crystal	symmetry	functional	result
chloroform (CHCl3)	Pnma	r2SCAN+rVV10	nearest-neighbour bond length d(C–H) 1.09 Å; nearest-neighbour bond length d(C–Cl) 1.77 Å
C20H26CdN4O12S2	P-1	r2SCAN+rVV10	nearest-neighbour bond length d(Cd–O) 2.30 Å
Pd9InAl2	P4/mmm	r2SCAN	nearest-neighbour bond length d(Pd–Al) 2.71 Å; minimum Pd–Pd interatomic distance 2.72 Å; nearest-neighbour bond length d(Pd–In) 2.77 Å
Sc6PtAl3	P21/m	r2SCAN	nearest-neighbour bond length d(Sc–Pt) 2.71 Å; nearest-neighbour bond length d(Sc–Al) 2.84 Å
Sc3Zr	P-6m2	r2SCAN	nearest-neighbour bond length d(Sc–Zr) 3.18 Å; minimum Sc–Sc interatomic distance 3.28 Å
PdScF6	P-1	r2SCAN	nearest-neighbour bond length d(Pd–F) 1.96 Å; nearest-neighbour bond length d(Sc–F) 1.97 Å
RaAu2O4	I41/a	r2SCAN	nearest-neighbour bond length d(Au–O) 2.01 Å; nearest-neighbour bond length d(Ra–O) 2.83 Å
Ba2GaSn4	P21/m	r2SCAN	nearest-neighbour bond length d(Ga–Sn) 2.71 Å; nearest-neighbour bond length d(Ba–Sn) 3.48 Å; nearest-neighbour bond length d(Ba–Ga) 3.50 Å